First-principles data

| compound | system | method | remark | core-level Hf 4f7/2 binding-energy shift (relative to the substrate's own line) [eV] |
|---|---|---|---|---|
| hydroxylated monoclinic HfO2(-111), with 2.3 terminal OH and 2.3 bridging OH per nm² | surface Hf atom (bonded to 6 O, and to C of the adsorbate; 1.5 Å below the adsorbate-free surface's top heavy atom) beside intact adsorbed 1,3-dimethylimidazol-2-ylidene, coverage 0.76 per nm² | PBEsol ΔSCF on r²SCAN+rVV10 geometries | its lab check passed, but had no case like this; less sure for a transition metal in a compound | 0.10 |